Calculated properties

Task: estimate the binary-encounter-Bethe (BEB) theory on Hartree-Fock orbitals with an ωB97M-V threshold result for gaseous MoCp2(NH2)2 (name: diamidobis(cyclopentadienyl)molybdenum) (remark: not checked against measurements; Hartree-Fock's electronic state may differ from DFT's).
Answer: total electron-impact ionization cross section at 8 eV 0.558 Å², total electron-impact ionization cross section at 10 eV 1.84 Å², total electron-impact ionization cross section at 12 eV 3.78 Å², total electron-impact ionization cross section at 15 eV 7.06 Å², total electron-impact ionization cross section at 20 eV 13.6 Å² and total electron-impact ionization cross section at 30 eV 23.3 Å²

Task: estimate the binary-encounter-Bethe (BEB) theory on Hartree-Fock orbitals with an ωB97M-V threshold result for gaseous Mo(allyl)(CO) (name: (allyl)(carbonyl)molybdenum) (remark: not checked against measurements; Hartree-Fock's electronic state may differ from DFT's; a ground state's spin is unsure).
Answer: total electron-impact ionization cross section at 8 eV 0.221 Å², total electron-impact ionization cross section at 10 eV 0.925 Å², total electron-impact ionization cross section at 12 eV 2.06 Å², total electron-impact ionization cross section at 15 eV 3.81 Å², total electron-impact ionization cross section at 20 eV 7.14 Å² and total electron-impact ionization cross section at 30 eV 11.9 Å²

Task: estimate the binary-encounter-Bethe (BEB) theory on Hartree-Fock orbitals with an ωB97M-V threshold result for gaseous La(SH)2 (name: bis(sulfanyl)lanthanum) (remark: not checked against measurements; Hartree-Fock's electronic state may differ from DFT's).
Answer: total electron-impact ionization cross section at 8 eV 1.09 Å², total electron-impact ionization cross section at 10 eV 1.92 Å², total electron-impact ionization cross section at 12 eV 3.76 Å², total electron-impact ionization cross section at 15 eV 6.36 Å², total electron-impact ionization cross section at 20 eV 9.75 Å² and total electron-impact ionization cross section at 30 eV 13.2 Å²

Q: What does binary-encounter-Bethe (BEB) theory on Hartree-Fock orbitals with an ωB97M-V threshold give for gaseous W(CO)4(CNMe) (name: tetracarbonyl(methyl isocyanide)tungsten) (remark: not checked against measurements; its ionization threshold is unsure; Hartree-Fock's electronic state may differ from DFT's)?
A: The total electron-impact ionization cross section at 8 eV is 0.381 Å², the total electron-impact ionization cross section at 10 eV is 1.78 Å², the total electron-impact ionization cross section at 12 eV is 3.02 Å², the total electron-impact ionization cross section at 15 eV is 4.58 Å², the total electron-impact ionization cross section at 20 eV is 8.14 Å² and the total electron-impact ionization cross section at 30 eV is 14.8 Å².

Q: What does binary-encounter-Bethe (BEB) theory on Hartree-Fock orbitals with an ωB97M-V threshold give for gaseous WCp (name: (cyclopentadienyl)tungsten) (remark: not checked against measurements; Hartree-Fock's electronic state may differ from DFT's; a ground state's spin is unsure; a structure keeps a stray imaginary mode)?
A: The total electron-impact ionization cross section at 8 eV is 1.12 Å², the total electron-impact ionization cross section at 10 eV is 2.38 Å², the total electron-impact ionization cross section at 12 eV is 4.04 Å², the total electron-impact ionization cross section at 15 eV is 6.17 Å², the total electron-impact ionization cross section at 20 eV is 9.61 Å² and the total electron-impact ionization cross section at 30 eV is 14.2 Å².

Task: estimate the binary-encounter-Bethe (BEB) theory on Hartree-Fock orbitals with an ωB97M-V threshold result for gaseous HfCl(OMe) (name: chloro(methoxo)hafnium) (remark: not checked against measurements; Hartree-Fock's electronic state may differ from DFT's; the spin-orbit correction may lower a closed shell slightly too much).
Answer: total electron-impact ionization cross section at 8 eV 0.175 Å², total electron-impact ionization cross section at 10 eV 0.942 Å², total electron-impact ionization cross section at 12 eV 1.59 Å², total electron-impact ionization cross section at 15 eV 3.15 Å², total electron-impact ionization cross section at 20 eV 5.78 Å² and total electron-impact ionization cross section at 30 eV 9.20 Å²

Q: What does binary-encounter-Bethe (BEB) theory on Hartree-Fock orbitals with an ωB97M-V threshold give for gaseous MoCpCl(CO)3 (name: tricarbonylchloro(cyclopentadienyl)molybdenum) (remark: not checked against measurements; Hartree-Fock's electronic state may differ from DFT's)?
A: The total electron-impact ionization cross section at 8 eV is 0.0186 Å², the total electron-impact ionization cross section at 10 eV is 0.523 Å², the total electron-impact ionization cross section at 12 eV is 1.61 Å², the total electron-impact ionization cross section at 15 eV is 4.02 Å², the total electron-impact ionization cross section at 20 eV is 8.53 Å² and the total electron-impact ionization cross section at 30 eV is 16.4 Å².

Task: estimate the binary-encounter-Bethe (BEB) theory on Hartree-Fock orbitals with an ωB97M-V threshold result for gaseous MoO(NMe2) (name: (dimethylamido)oxomolybdenum) (remark: not checked against measurements; Hartree-Fock's electronic state may differ from DFT's).
Answer: total electron-impact ionization cross section at 8 eV 0.117 Å², total electron-impact ionization cross section at 10 eV 0.501 Å², total electron-impact ionization cross section at 12 eV 1.04 Å², total electron-impact ionization cross section at 15 eV 2.19 Å², total electron-impact ionization cross section at 20 eV 4.90 Å² and total electron-impact ionization cross section at 30 eV 8.96 Å²

Q: What does binary-encounter-Bethe (BEB) theory on Hartree-Fock orbitals with an ωB97M-V threshold give for gaseous HfH(NMe2)2 (name: bis(dimethylamido)hydridohafnium) (remark: not checked against measurements; Hartree-Fock's electronic state may differ from DFT's)?
A: The total electron-impact ionization cross section at 8 eV is 0.599 Å², the total electron-impact ionization cross section at 10 eV is 1.23 Å², the total electron-impact ionization cross section at 12 eV is 2.36 Å², the total electron-impact ionization cross section at 15 eV is 4.41 Å², the total electron-impact ionization cross section at 20 eV is 8.71 Å² and the total electron-impact ionization cross section at 30 eV is 14.9 Å².

Task: estimate the binary-encounter-Bethe (BEB) theory on Hartree-Fock orbitals with an ωB97M-V threshold result for gaseous AlH(SiH3) (name: hydrido(silyl)aluminium) (remark: not checked against measurements).
Answer: total electron-impact ionization cross section at 8 eV 0.186 Å², total electron-impact ionization cross section at 10 eV 0.701 Å², total electron-impact ionization cross section at 12 eV 1.43 Å², total electron-impact ionization cross section at 15 eV 2.88 Å², total electron-impact ionization cross section at 20 eV 5.23 Å² and total electron-impact ionization cross section at 30 eV 7.87 Å²

Task: estimate the binary-encounter-Bethe (BEB) theory on Hartree-Fock orbitals with an ωB97M-V threshold result for gaseous ZrH2Cl (name: chlorodihydridozirconium) (remark: not checked against measurements; Hartree-Fock's electronic state may differ from DFT's; a structure keeps a stray imaginary mode).
Answer: total electron-impact ionization cross section at 8 eV 0.0123 Å², total electron-impact ionization cross section at 10 eV 0.262 Å², total electron-impact ionization cross section at 12 eV 0.591 Å², total electron-impact ionization cross section at 15 eV 2.02 Å², total electron-impact ionization cross section at 20 eV 4.39 Å² and total electron-impact ionization cross section at 30 eV 7.00 Å²

Q: What does binary-encounter-Bethe (BEB) theory on Hartree-Fock orbitals with an ωB97M-V threshold give for gaseous TaMe3 (name: trimethyltantalum) (remark: not checked against measurements; Hartree-Fock's electronic state may differ from DFT's; a ground state's spin is unsure; spin-contaminated)?
A: The total electron-impact ionization cross section at 8 eV is 0.596 Å², the total electron-impact ionization cross section at 10 eV is 1.31 Å², the total electron-impact ionization cross section at 12 eV is 2.16 Å², the total electron-impact ionization cross section at 15 eV is 3.81 Å², the total electron-impact ionization cross section at 20 eV is 7.42 Å² and the total electron-impact ionization cross section at 30 eV is 11.9 Å².

Task: estimate the binary-encounter-Bethe (BEB) theory on Hartree-Fock orbitals with an ωB97M-V threshold result for gaseous Mg(NHMe)2 (name: bis(methylamido)magnesium) (remark: not checked against measurements).
Answer: total electron-impact ionization cross section at 8 eV 0.00776 Å², total electron-impact ionization cross section at 10 eV 0.834 Å², total electron-impact ionization cross section at 12 eV 1.63 Å², total electron-impact ionization cross section at 15 eV 3.09 Å², total electron-impact ionization cross section at 20 eV 6.17 Å² and total electron-impact ionization cross section at 30 eV 10.3 Å²

Q: What does binary-encounter-Bethe (BEB) theory on Hartree-Fock orbitals with an ωB97M-V threshold give for gaseous MoI (name: molybdenum monoiodide) (remark: not checked against measurements; its ionization threshold is unsure; Hartree-Fock's electronic state may differ from DFT's)?
A: The total electron-impact ionization cross section at 8 eV is 0.0390 Å², the total electron-impact ionization cross section at 10 eV is 0.970 Å², the total electron-impact ionization cross section at 12 eV is 2.61 Å², the total electron-impact ionization cross section at 15 eV is 5.04 Å², the total electron-impact ionization cross section at 20 eV is 7.85 Å² and the total electron-impact ionization cross section at 30 eV is 10.7 Å².

Task: estimate the binary-encounter-Bethe (BEB) theory on Hartree-Fock orbitals with an ωB97M-V threshold result for gaseous InH2 (name: indium dihydride) (remark: not checked against measurements).
Answer: total electron-impact ionization cross section at 8 eV 0.0758 Å², total electron-impact ionization cross section at 10 eV 0.467 Å², total electron-impact ionization cross section at 12 eV 0.960 Å², total electron-impact ionization cross section at 15 eV 1.80 Å², total electron-impact ionization cross section at 20 eV 3.05 Å² and total electron-impact ionization cross section at 30 eV 4.35 Å²

Task: estimate the binary-encounter-Bethe (BEB) theory on Hartree-Fock orbitals with an ωB97M-V threshold result for gaseous HfCp (name: (cyclopentadienyl)hafnium) (remark: not checked against measurements; its ionization threshold is unsure; Hartree-Fock's electronic state may differ from DFT's).
Answer: total electron-impact ionization cross section at 8 eV 1.28 Å², total electron-impact ionization cross section at 10 eV 2.80 Å², total electron-impact ionization cross section at 12 eV 4.52 Å², total electron-impact ionization cross section at 15 eV 6.51 Å², total electron-impact ionization cross section at 20 eV 9.67 Å² and total electron-impact ionization cross section at 30 eV 13.7 Å²

Q: What does binary-encounter-Bethe (BEB) theory on Hartree-Fock orbitals with an ωB97M-V threshold give for gaseous Mg(O2CH) (name: (formato)magnesium) (remark: not checked against measurements)?
A: The total electron-impact ionization cross section at 8 eV is 0.321 Å², the total electron-impact ionization cross section at 10 eV is 0.915 Å², the total electron-impact ionization cross section at 12 eV is 1.37 Å², the total electron-impact ionization cross section at 15 eV is 2.09 Å², the total electron-impact ionization cross section at 20 eV is 3.33 Å² and the total electron-impact ionization cross section at 30 eV is 5.21 Å².

Q: What does binary-encounter-Bethe (BEB) theory on Hartree-Fock orbitals with an ωB97M-V threshold give for gaseous Sr(OH) (name: hydroxostrontium) (remark: not checked against measurements)?
A: The total electron-impact ionization cross section at 8 eV is 2.69 Å², the total electron-impact ionization cross section at 10 eV is 3.78 Å², the total electron-impact ionization cross section at 12 eV is 4.57 Å², the total electron-impact ionization cross section at 15 eV is 5.53 Å², the total electron-impact ionization cross section at 20 eV is 6.53 Å² and the total electron-impact ionization cross section at 30 eV is 7.28 Å².

Task: estimate the binary-encounter-Bethe (BEB) theory on Hartree-Fock orbitals with an ωB97M-V threshold result for gaseous YCl (name: yttrium monochloride) (remark: not checked against measurements; Hartree-Fock's electronic state may differ from DFT's).
Answer: total electron-impact ionization cross section at 8 eV 0.956 Å², total electron-impact ionization cross section at 10 eV 2.20 Å², total electron-impact ionization cross section at 12 eV 3.13 Å², total electron-impact ionization cross section at 15 eV 4.69 Å², total electron-impact ionization cross section at 20 eV 6.67 Å² and total electron-impact ionization cross section at 30 eV 8.45 Å²

Task: estimate the binary-encounter-Bethe (BEB) theory on Hartree-Fock orbitals with an ωB97M-V threshold result for gaseous GaH(NMe2) (name: (dimethylamido)hydridogallium) (remark: not checked against measurements).
Answer: total electron-impact ionization cross section at 8 eV 0.0392 Å², total electron-impact ionization cross section at 10 eV 0.446 Å², total electron-impact ionization cross section at 12 eV 1.02 Å², total electron-impact ionization cross section at 15 eV 2.08 Å², total electron-impact ionization cross section at 20 eV 4.46 Å² and total electron-impact ionization cross section at 30 eV 7.87 Å²

Task: estimate the binary-encounter-Bethe (BEB) theory on Hartree-Fock orbitals with an ωB97M-V threshold result for gaseous MoO2(Me-amd)2 (name: bis(N,N'-dimethylacetamidinato)dioxomolybdenum) (remark: not checked against measurements; Hartree-Fock's electronic state may differ from DFT's).
Answer: total electron-impact ionization cross section at 8 eV 0.0424 Å², total electron-impact ionization cross section at 10 eV 0.545 Å², total electron-impact ionization cross section at 12 eV 1.30 Å², total electron-impact ionization cross section at 15 eV 3.56 Å², total electron-impact ionization cross section at 20 eV 10.0 Å² and total electron-impact ionization cross section at 30 eV 20.7 Å²

Q: What does binary-encounter-Bethe (BEB) theory on Hartree-Fock orbitals with an ωB97M-V threshold give for gaseous HfCpH2 (name: (cyclopentadienyl)dihydridohafnium) (remark: not checked against measurements; Hartree-Fock's electronic state may differ from DFT's)?
A: The total electron-impact ionization cross section at 8 eV is 0.275 Å², the total electron-impact ionization cross section at 10 eV is 0.723 Å², the total electron-impact ionization cross section at 12 eV is 2.01 Å², the total electron-impact ionization cross section at 15 eV is 4.06 Å², the total electron-impact ionization cross section at 20 eV is 7.56 Å² and the total electron-impact ionization cross section at 30 eV is 12.3 Å².

Task: estimate the binary-encounter-Bethe (BEB) theory on Hartree-Fock orbitals with an ωB97M-V threshold result for gaseous HfCp(NMe2)2 (name: (cyclopentadienyl)bis(dimethylamido)hafnium) (remark: not checked against measurements; Hartree-Fock's electronic state may differ from DFT's).
Answer: total electron-impact ionization cross section at 8 eV 0.842 Å², total electron-impact ionization cross section at 10 eV 1.92 Å², total electron-impact ionization cross section at 12 eV 3.60 Å², total electron-impact ionization cross section at 15 eV 6.42 Å², total electron-impact ionization cross section at 20 eV 12.7 Å² and total electron-impact ionization cross section at 30 eV 22.1 Å²

Task: estimate the binary-encounter-Bethe (BEB) theory on Hartree-Fock orbitals with an ωB97M-V threshold result for gaseous CrI (name: chromium monoiodide) (remark: not checked against measurements; its ionization threshold is unsure; Hartree-Fock's electronic state may differ from DFT's).
Answer: total electron-impact ionization cross section at 8 eV 0.00379 Å², total electron-impact ionization cross section at 10 eV 0.528 Å², total electron-impact ionization cross section at 12 eV 1.88 Å², total electron-impact ionization cross section at 15 eV 3.81 Å², total electron-impact ionization cross section at 20 eV 6.13 Å² and total electron-impact ionization cross section at 30 eV 8.50 Å²

Task: estimate the binary-encounter-Bethe (BEB) theory on Hartree-Fock orbitals with an ωB97M-V threshold result for gaseous MoCp(CO)2 (name: dicarbonyl(cyclopentadienyl)molybdenum) (remark: not checked against measurements; its ionization threshold is unsure; Hartree-Fock's electronic state may differ from DFT's).
Answer: total electron-impact ionization cross section at 8 eV 0.111 Å², total electron-impact ionization cross section at 10 eV 0.879 Å², total electron-impact ionization cross section at 12 eV 2.21 Å², total electron-impact ionization cross section at 15 eV 4.02 Å², total electron-impact ionization cross section at 20 eV 7.88 Å² and total electron-impact ionization cross section at 30 eV 14.2 Å²

Task: estimate the binary-encounter-Bethe (BEB) theory on Hartree-Fock orbitals with an ωB97M-V threshold result for gaseous CrMe2 (name: dimethylchromium) (remark: not checked against measurements; its ionization threshold is unsure; Hartree-Fock's electronic state may differ from DFT's).
Answer: total electron-impact ionization cross section at 8 eV 0.0124 Å², total electron-impact ionization cross section at 10 eV 0.282 Å², total electron-impact ionization cross section at 12 eV 0.859 Å², total electron-impact ionization cross section at 15 eV 2.04 Å², total electron-impact ionization cross section at 20 eV 4.39 Å² and total electron-impact ionization cross section at 30 eV 7.41 Å²

Q: What does binary-encounter-Bethe (BEB) theory on Hartree-Fock orbitals with an ωB97M-V threshold give for gaseous Ru(NMe2)3 (name: tris(dimethylamido)ruthenium) (remark: not checked against measurements; its ionization threshold is unsure; Hartree-Fock's electronic state may differ from DFT's)?
A: The total electron-impact ionization cross section at 8 eV is 0.104 Å², the total electron-impact ionization cross section at 10 eV is 0.599 Å², the total electron-impact ionization cross section at 12 eV is 1.77 Å², the total electron-impact ionization cross section at 15 eV is 4.11 Å², the total electron-impact ionization cross section at 20 eV is 9.98 Å² and the total electron-impact ionization cross section at 30 eV is 19.0 Å².

Task: estimate the binary-encounter-Bethe (BEB) theory on Hartree-Fock orbitals with an ωB97M-V threshold result for gaseous AlCl(NiPr2) (name: chloro(diisopropylamido)aluminium) (remark: not checked against measurements).
Answer: total electron-impact ionization cross section at 8 eV 0.0631 Å², total electron-impact ionization cross section at 10 eV 0.505 Å², total electron-impact ionization cross section at 12 eV 1.10 Å², total electron-impact ionization cross section at 15 eV 3.12 Å², total electron-impact ionization cross section at 20 eV 8.44 Å² and total electron-impact ionization cross section at 30 eV 16.1 Å²

Task: estimate the binary-encounter-Bethe (BEB) theory on Hartree-Fock orbitals with an ωB97M-V threshold result for gaseous VMe2 (name: dimethylvanadium) (remark: not checked against measurements; Hartree-Fock's electronic state may differ from DFT's).
Answer: total electron-impact ionization cross section at 8 eV 0.0604 Å², total electron-impact ionization cross section at 10 eV 0.389 Å², total electron-impact ionization cross section at 12 eV 0.995 Å², total electron-impact ionization cross section at 15 eV 2.28 Å², total electron-impact ionization cross section at 20 eV 4.75 Å² and total electron-impact ionization cross section at 30 eV 7.87 Å²

Q: What does binary-encounter-Bethe (BEB) theory on Hartree-Fock orbitals with an ωB97M-V threshold give for gaseous Ru(CO)3(PMe3) (name: tricarbonyl(trimethylphosphine)ruthenium) (remark: not checked against measurements; Hartree-Fock's electronic state may differ from DFT's)?
A: The total electron-impact ionization cross section at 8 eV is 0.145 Å², the total electron-impact ionization cross section at 10 eV is 0.746 Å², the total electron-impact ionization cross section at 12 eV is 1.77 Å², the total electron-impact ionization cross section at 15 eV is 3.56 Å², the total electron-impact ionization cross section at 20 eV is 8.03 Å² and the total electron-impact ionization cross section at 30 eV is 15.9 Å².

Q: What does binary-encounter-Bethe (BEB) theory on Hartree-Fock orbitals with an ωB97M-V threshold give for gaseous Rh(NMe2)2 (name: bis(dimethylamido)rhodium) (remark: not checked against measurements; its ionization threshold is unsure; Hartree-Fock's electronic state may differ from DFT's)?
A: The total electron-impact ionization cross section at 8 eV is 0.141 Å², the total electron-impact ionization cross section at 10 eV is 0.545 Å², the total electron-impact ionization cross section at 12 eV is 1.34 Å², the total electron-impact ionization cross section at 15 eV is 3.22 Å², the total electron-impact ionization cross section at 20 eV is 7.52 Å² and the total electron-impact ionization cross section at 30 eV is 14.0 Å².

Task: estimate the binary-encounter-Bethe (BEB) theory on Hartree-Fock orbitals with an ωB97M-V threshold result for gaseous TaF (name: tantalum monofluoride) (remark: not checked against measurements; its ionization threshold is unsure; Hartree-Fock's electronic state may differ from DFT's).
Answer: total electron-impact ionization cross section at 8 eV 0.0435 Å², total electron-impact ionization cross section at 10 eV 0.663 Å², total electron-impact ionization cross section at 12 eV 1.53 Å², total electron-impact ionization cross section at 15 eV 2.57 Å², total electron-impact ionization cross section at 20 eV 3.80 Å² and total electron-impact ionization cross section at 30 eV 5.30 Å²